{"formula": "Cd3Zn2S3Se2", "sg": "P1", "xc": "DFT-PBEsol", "volume [Å^3/atom]": 23.6}
{"formula": "rock-salt LiCl", "sg": "Fm-3m", "case": "(110) surface, 7.2 Å film", "xc": "optB88-vdW", "valence band maximum below the vacuum level [eV]": 6.78}
{"formula": "InAlSc8La2N12", "sg": "C2/m, no. 12", "xc": "DFT-PBEsol", "remark": "doubtful: the cell and its end members may not have kept one structure", "enthalpy of mixing ΔH_mix from the C2/m end members LaSc4InN6 and LaSc4AlN6 [meV atom⁻¹]": 2.446}
{"formula": "Al", "sg": "Fm-3m", "case": "(110) surface, 5.7 Å film", "xc": "PBE+D3(BJ)", "E_vac − EF [eV]": 4.07, "lab value": "work function = 4.28 eV (fcc, (110) face)"}
{"formula": "AgBiCr2O8", "sg": "I-4", "xc": "HSEsol", "calculated band gap [eV]": 2.37}
{"formula": "Rh2NiTe4", "sg": "Cm, no. 8", "xc": "LAK", "remark": "doubtful: it includes the strain energy of another functional's geometry", "enthalpy of mixing ΔH_mix from the C2/m end members Rh3Te4 and Ni3Te4 [meV atom⁻¹]": -1.780}
{"formula": "(001)-oriented NbTi2N3 surface", "sg": "I4/mmm, no. 139", "case": "slab thickness = 6.5 Å", "xc": "DFT-PBE", "mean nearest-neighbor separation [Å]": 2.093, "z_max − z_min of the slab's atomic positions [Å]": 4.509, "shortest interatomic distance [Å]": 2.018}
{"formula": "(111)-oriented W surface", "sg": "Im-3m, no. 229", "case": "slab thickness = 3.6 Å", "xc": "DFT-PBEsol", "mean nearest-neighbor separation [Å]": 2.490, "z_max − z_min of the slab's atomic positions [Å]": 2.322, "shortest interatomic distance [Å]": 2.322}